CH$_{3}$C(C)C(CH)CH$_{3}$* + O* → CH$_{3}$C(C)C(C)CH$_{3}$* + OH* on Ru(0001)
functional: rev-vdW-DF2
C-H distance in the transition state (breaking bond): 1.49 Å
H-O distance in the transition state (forming bond): 1.29 Å
magnitude of the transition state's imaginary frequency (rigid slab): 1618 cm-1
net Bader charge on the adsorbate in the transition state: -1.52 e
zero-point correction to the forward barrier: -0.13 eV

reaction Mo((CH3)3CN)2(N(CH3)2)2* → Mo(CH3C(CH2)(CH3)N)((CH3)3CN)(N(CH3)2)2* + H* on Mo(110) precovered with 11.4 Si per nm², surface cell area 1.75 nm²
functional: rev-vdW-DF2
C-H distance in the transition state (breaking bond): 1.38 Å
magnitude of the transition state's imaginary frequency (rigid slab): 1284 cm-1
net Bader charge on the adsorbate in the transition state: -2.31 e
zero-point correction to the forward barrier: -0.21 eV